First-principles data

Within LAK on r²SCAN geometries, a Zn atom (neighbours O at 1.85, 1.89 and 1.90 Å; nearest metal Ga at 2.88 Å; 2.46 Å from the defect) at an O vacancy (charge +2; the missing O was bonded to 1 In, 1 Ga and 1 Zn; nearest metals In at 2.4 Å, Zn at 2.5 Å, Ga at 3.0 Å, Ga at 3.4 Å and Zn at 3.8 Å) in reduced-density amorphous InGaZnO4 (ρ = 4.75 g cm⁻³) (remark: such values missed their lab check; a learned potential made the glass; includes a lasting rearrangement of the glass) is found to have a zinc-67 quadrupolar coupling C_Q of 54.6 MHz and an electric field gradient asymmetry parameter of 0.15. Within DFT (PBEsol), the band of the Si-O stretch of OH bonded to Hf and Si (mixed with the motion of the slab's own bonds; one mode per cell) at the reacting site after the step Hf-O-H* + ZrCl4 → Hf-O-ZrCl3* + HCl (earlier: HfCl4 binds at O-H and loses Cl as HCl, then H2O replaces the grafted group's Cl with OH, releasing HCl (three times)) on (101)-oriented alpha-cristobalite SiO2 with 4.9 Q3 Si-OH surface sites per nm² (simulation cell of 1.6 nm²) (remark: not checked against measurements; the product may have lower forms; less sure, as it couples to atoms that were held) is found to have an IR intensity per cell from the dynamic dipole normal to the surface of 0.7 km/mol. Within RPBE-D3//r²SCAN+rVV10, adsorption system of H2O on hydroxylated HfO2(-111) (monoclinic phase), 2.3 terminal and 2.3 bridging OH nm^-2 (molecular adsorption, coverage 0.76 nm⁻²) (remark: not checked against measurements) is found to have an E_slab+ads − E_slab − E_ads,free of -1.11 eV. Within r²SCAN+rVV10//rev-vdW-DF2, Ru(chd) adsorbed on Ru(0001) precovered with 7.5 CO per nm² (1.59 nm² cell, chd: 1,3-cyclohexadiene) (remark: the same calculation in rev-vdW-DF2 missed its lab check on clean surfaces; the clean surface's cell may differ in width) is found to have a ΔE_ads relative to the clean surface (positive = weaker adsorption) of 0.24 eV.